{"formula": "Sb7As", "sg": "Fmm2", "xc": "rev-vdW-DF2", "remark": "doubtful: the cell and its end members may not have kept one structure", "energy of mixing from Sb and As in the Imma structure [meV/atom]": 9.159}
{"formula": "orthorhombic SbAs3", "sg": "#43", "xc": "revTPSS", "remark": "doubtful: it includes the strain energy of another functional's geometry", "energy of mixing from Sb and As in the Imma structure [meV/atom]": 4.359}